We ran r2SCAN+U+rVV10 on CuAs2F8 [C2/m] and found that its magnetization M is 0.00 μB/atom.
We ran r²SCAN on Pu₂Te₄O₁₁Cl₂ [P1̄, #2] and found that its magnetization M is 0.42 μB/atom.
When rubidium sodium copper fluoride (Rb₃Na₂CuF₉) [P3̄m1, #164] is calculated with r²SCAN, the magnetization M is 0.18 μB/atom.
When Hf₂V₃Mo intermetallic [R3̄m, #166] is calculated with r²SCAN, the magnetization M is 0.02 μB/atom.
We ran r²SCAN on Y3MnAl3Si2 [P-62m] and found that its magnetization M is 0.00 μB/atom.
When sodium nickel fluoride (Na₂NiF₅) [C2/c, #15] is calculated with r2SCAN+U, the magnetization M is 0.00 μB/atom.
When Sc₅CoCu₄ intermetallic [P4/mmm, #123] is calculated with r²SCAN, the magnetization M is 0.00 μB/atom.
When lanthanum iron silicide (La₂FeSi) [R3m, #160] is calculated with r2SCAN+rVV10, the magnetization M is 0.00 μB/atom.